{"formula": "SiH3(NMe2) adsorbed on Ge(100)-(2×1), with one OH and one H on each dimer, and every OH on the same side of the row", "case": "coverage 0.78 per nm², reacted: SiC2H10NO (with OH from the surface, on Ge)", "xc": "RPBE-D3//r²SCAN+rVV10", "remark": "not checked against measurements; other products may be lower", "ΔE_ads, reactive, from the gas phase (exothermic < 0) [eV]": -0.63}
{"formula": "wurtzite Al0.67Sc0.33N with Lu on 8.33% of the cation sites", "case": "stress-free, one quasi-random Al28Sc16Lu4N48 cell", "xc": "r²SCAN+rVV10", "cell volume normalized per cation site [Å^3]": 23.87, "c/a": 1.508, "ū (cell-averaged internal parameter)": 0.3999}
{"formula": "GaN", "case": "Ru at an interstitial site, total spin moment of 0 μB in the +2 charge state and 1 μB in the +1 charge state", "xc": "HISS", "remark": "one charge is never the lowest (negative U); such values missed their lab check", "PL FWHM (0 K, hole capture, initial charge +1) [eV]": 0.48}
{"formula": "Si₃₂P₄O₇₄ model of phosphosilicate glass with one phosphorus atom per eight silicon atoms", "case": "reaction P=O + H2O → P(OH)-OH of one molecule with one P=O bond, selected typical bond: 1.45 Å, bonds from target P to O: 1.45, 1.57, 1.57 and 1.58 Å, coordination of the double-bond O: 1 P", "xc": "r²SCAN on r²SCAN+rVV10 geometries", "remark": "barely checked against measurements; the glass is a bond-switching model; probably about 0.2 eV too low, to judge by coupled cluster on molecules", "energy of the activated complex relative to the free gas and the bare glass [eV]": 1.29, "Ea (from the molecule's lowest state next to the bond) [eV]": 1.59}
{"formula": "Ru", "sg": "Fm-3m", "case": "In on Ru's site at the intrinsic stacking fault on (111), relative to its site in the bulk", "xc": "PBEsol on rescaled r²SCAN geometries (VASP)", "remark": "not checked against measurements; the reference site may not be converged", "E_site at d = 1.1 Å from the fault center (hexagonal layer) [eV]": 0.739, "E_seg (cubic stacking, 3.2 Å from the fault midplane) [eV]": 0.183, "E_seg (cubic stacking, 5.4 Å from the fault midplane) [eV]": -0.091}
{"formula": "In-Zn-O in the amorphous phase (In:Zn at. ratio 1:1)", "case": "In atom (bonded to 5 O at 2.04 to 2.23 Å), pristine structure from quench run 1", "xc": "r²SCAN with semicore states", "remark": "such values missed their lab check, which had only other elements; a learned potential made the glass", "C_Q (e²qQ/h) of ¹¹⁵In [MHz]": -238}
{"formula": "aqueous equilibrium [MoO2(C2O4)(OH)(H2O)]⁻ ⇌ [MoO3(C2O4)]²⁻ + H2O + H⁺", "case": "ligand, in any protonation state: oxalate", "xc": "ωB97M-V/C-PCM//B3LYP-D4 with no outer waters and a literature proton hydration energy", "remark": "the same calculation in ωB97M-V/SMD missed its lab check", "pKa (25 °C)": 6.1}
{"formula": "amorphous ZrF4", "case": "reaction ZrCl2* + 2 F* → Zr vacancy + ZrF2Cl2(g) at a top Zr atom (originally bonded to 6 F), 1.39 nm² cell", "xc": "r²SCAN+rVV10", "remark": "not checked against measurements; a state may be metastable; one site of one small amorphous model", "ΔE_des of the etch product [eV]": 2.49}
{"formula": "5-layer stack of BN in Ab Ca Ac Cb Bc stacking", "case": "stacking order: bottom → top, anions: uppercase", "xc": "r²SCAN+rVV10", "remark": "not checked against measurements", "electrostatic potential offset of layer 2 relative to layer 1 (averaged over each layer's atoms, layers labelled from the bottom) [mV]": -91.1, "interlayer electron transfer from layer 1 up to layer 2 [×10¹² cm⁻²]": 2.97, "electrostatic potential offset of layer 3 relative to layer 2 (averaged over each layer's atoms, layers labelled from the bottom) [mV]": 1.9, "interlayer electron transfer from layer 2 up to layer 3 [×10¹² cm⁻²]": -0.01, "electrostatic potential offset of layer 4 relative to layer 3 (averaged over each layer's atoms, layers labelled from the bottom) [mV]": 118.7, "interlayer electron transfer from layer 3 up to layer 4 [×10¹² cm⁻²]": -3.25}
{"formula": "rutile GeO₂", "case": "P substitutional on Ge, charge state +1", "xc": "hybrid DFT (HSE06)", "radial distance R of the 4 nearest O atoms from P [Å]": 1.72, "stretching force constant between phosphorus and each of its 4 nearest oxygen atoms [eV/Å²]": 5.0, "d(P–O) for the 5th–6th nearest O atoms [Å]": 1.78, "bond-stretching force constant k between P and its 5th through 6th closest O atoms [eV/Å²]": -0.5}
{"formula": "Al(Me-amd)(CH3)2 adsorbed on Al-terminated θ-CuAl2(001)", "case": "Me-amd: N,N'-dimethylacetamidinate", "xc": "optB88-vdW//rev-vdW-DF2", "remark": "the same calculation in rev-vdW-DF2 missed its lab check; some starts fell apart, so it may be short-lived", "adsorption energy E_ads (negative = bound) [eV]": -1.91, "E_form using solid Al and CH₄, NH₃ and H₂ gases as references [eV]": 2.38}
{"formula": "AlN(0001) with 3/4 ML NH₂ and 1/4 ML NH₃ on the top-layer Al atoms", "case": "tetrakis(dimethylamido)molybdenum adsorbed, A = 1.00 nm² per cell", "xc": "transition-state theory on optB88-vdW//r²SCAN+rVV10", "remark": "not checked against measurements; the polar slab has an unscreened field", "kB T² d ln k_des/dT for molecular desorption at 250 °C [eV]": 0.74, "base-10 logarithm of the rate constant for desorption of the intact molecule in s⁻¹ at 150 °C": 8.5, "base-10 logarithm of the rate constant for desorption of the intact molecule in s⁻¹ at 250 °C": 10.3, "base-10 logarithm of the rate constant for desorption of the intact molecule in s⁻¹ at 350 °C": 11.4, "base-10 logarithm of the rate constant for desorption of the intact molecule in s⁻¹ at 450 °C": 12.2}
{"formula": "amorphous SiO₂ with 4.1 OH/nm²", "case": "Mo(CO)6 adsorbed on a full inhibitor layer of 1,2,4-triazole (bound by triazole + OH* → C2H2N3* + H2O; 3.4 per nm²), 1.45 nm² slab cell, gas phase at 10 Pa", "xc": "transition-state theory on ωB97M-V//r²SCAN+rVV10", "remark": "not checked against measurements; one patch of a glass that a learned potential made; the slab has a lower form; with estimated vibrations", "log10(equilibrium coverage) of the molecularly adsorbed species at 250 °C, as a fraction of sites and with reactions neglected": -7.2}
{"formula": "AlCo", "sg": "#221", "case": "F at a vacancy trap on the Co sublattice, F with 1 Co and 4 Al neighbors", "xc": "DFT (r2SCAN)", "remark": "run without spin, though r2SCAN would give the crystal moments; rough, from a coarse k-mesh", "defect relaxation volume [Å^3]": 3.6}
{"formula": "a-Si₃N₄ surface bearing 4.3 NH₂ groups and 4.3 NH groups per nm²", "case": "reaction [C7H5O2]* + MoCl5 → Cl* + [C7H5O2]MoCl4 at a full inhibitor layer of benzoic acid (bound by PhCOOH + NH2* → C7H5O2* + NH3; 4.3 per nm²), less one molecule per cell,, 1.16 nm² slab cell, gas phase at 10 Pa", "xc": "transition-state theory on HSE06-D3(BJ)//r²SCAN+rVV10", "remark": "not checked against measurements; its edge-sharing tetrahedra may be unusually reactive; its electronic state is in doubt; one patch of a glass that a learned potential made; the slab has a lower form; with estimated vibrations", "base-10 logarithm of the per-site net rate in s⁻¹ at 250 °C, assuming no competing reactions": -17.2, "base-10 logarithm of the per-site net rate in s⁻¹ at 400 °C, assuming no competing reactions": -13.8, "base-10 logarithm of the per-site net rate in s⁻¹ at 550 °C, assuming no competing reactions": -11.7}
{"formula": "Ti-doped InGaZnO₄ (R3m, 11.1% of Ga sites substituted, 1.4×10²¹ cm⁻³)", "case": "Ga and Zn on separate crystal planes, periodically arranged neutral dopants, cell fixed to the undoped r2SCAN one, spin-orbit interaction omitted", "xc": "TASK on r²SCAN geometries", "remark": "not checked against measurements; dopant states pin the Fermi level, so the carrier count is an estimate", "mean energy of the lowest Ti d level in the conduction band (above the valence band edge) [eV]": 3.91, "bottom of the lowest Ti d level in the conduction band (above the valence band edge) [eV]": 3.84, "top of the lowest Ti d level in the conduction band (above the valence band edge) [eV]": 3.93, "filling of the lowest Ti d level in the conduction band [%]": 6, "share on Ti of the lowest Ti d level in the conduction band [%]": 79}
{"formula": "pristine RuAl(110)", "case": "surface Ru atom (bonded to 6 Al and 4 Ru, and to 2 Cl of the adsorbate; 0.2 Å above the adsorbate-free surface's top heavy atom) beside reacted SiCl4 (split into Cl2Si (on Ru) and 2 × Cl (on Al and Ru)), adsorbed at a surface density of 1.00 × 10¹⁴ per cm²", "xc": "r²SCAN ΔSCF on r²SCAN+rVV10 geometries", "remark": "its lab check passed, but had no case like this; its calibration, in a metal, may not carry over; other products may be lower", "BE(Ru 3d5/2) relative to the Fermi edge with single-line experimental calibration [eV]": 278.87}
{"formula": "pre-reactive complex in the gas-phase reaction of RhCl(CO)₂ with (CH₃)₂NNH₂ forming Rh(CH₃N(CH₃)NH)(CO)₂ and HCl", "case": "multiplicity: singlet", "xc": "ωB97X-D3(BJ)", "H–Cl distance (bond formed in the reaction) [Å]": 2.34, "MBO(H–Cl) for the bond formed during the reaction": 0.08}
{"formula": "single gas-phase pair of neutral Cl and Ag atoms", "case": "ΔE = E_pair − ΣE_atom, lowest electronic state identified", "xc": "scalar-relativistic CCSD(T)", "remark": "not checked against measurements", "pair interaction energy at an interatomic distance of 0.7 Å [eV]": 508.6, "pair interaction energy at an interatomic distance of 0.8 Å [eV]": 300.2, "pair interaction energy at an interatomic distance of 0.9 Å [eV]": 179.7, "pair interaction energy at an interatomic distance of 1 Å [eV]": 110.6, "pair interaction energy at an interatomic distance of 1.1 Å [eV]": 69.73, "pair interaction energy at an interatomic distance of 1.2 Å [eV]": 44.48}
{"formula": "amorphous InGaZnO4 of low density (5.24 g/cm³)", "case": "Ga atom (bonded to 4 O; 3.71 Å from the defect) at interstitial H (charge -1; as H on metal; nearest metals In at 1.7 Å, Ga at 3.1 Å, Ga at 3.5 Å, Zn at 3.7 Å and Ga at 3.7 Å)", "xc": "DFT (r2SCAN)", "remark": "such values missed their lab check; a learned potential made the glass; usually not the lowest form at this charge; the sign means little, as η is near 1", "gallium-71 quadrupolar coupling C_Q [MHz]": 28.8, "electric field gradient asymmetry parameter": 0.96}
{"formula": "a bilayer of α-In2Se3 (fourfold side up) on α-In2Se3 (fourfold side down) midway between AbBcA BaCcB and AbBcA CbAaC stacking", "case": "under a vertical pressure of 2 GPa, sites lettered from the bottom, anions in capitals", "xc": "HSE06-D3(BJ) on r²SCAN+rVV10 geometries", "remark": "not checked against measurements; a layer's own planes slip at some shifts, so it may keep its form only by symmetry; sensitive to the layer spacing, which this method didn't relax", "energy (enthalpy) relative to AbBcA BaCcB stacking [meV per unit cell]": 58.00}
{"formula": "F-doped InGaZnO₄ (R3m, 6.25% of O sites substituted, 3.1×10²¹ cm⁻³)", "case": "crystal with Ga and Zn in separate layers, periodic array of neutral dopants, site beside 1 Ga and 3 Zn, at the undoped r2SCAN lattice, site symmetry 3m, no spin-orbit coupling", "xc": "DFT (r2SCAN)", "remark": "not checked against measurements; another form is close in energy, and other methods may prefer it", "Fermi energy measured from the bottom of the conduction band in the dopant-free host with as many added electrons and a uniform neutralizing background [eV]": 1.997}
{"formula": "subsurface H interstitial in Ir(111)", "case": "15.5 H/nm² adlayer (9 per cell), weakest-bound atom placed in its most stable position at most 2.15 Å beneath the surface, all others adsorbed", "xc": "rev-vdW-DF2", "maximum host-atom displacement induced by all H atoms in the cell [Å]": 0.22, "total strain energy of the substrate in the simulation cell, arising from all its H atoms [eV]": 0.61}
{"formula": "free-standing HfO₂ slab (parent phase: tetragonal P42/nmc, orientation: (001), cation layers: 3)", "case": "pristine surface, fixed symmetry, indexed using lattice parameters 3.6, 3.6 and 5.2 Å", "xc": "PBEsol on r²SCAN+rVV10 geometries", "remark": "not checked against measurements", "parent bulk phase energy with the monoclinic (P21/c) bulk set to zero [meV per cation]": 134.8}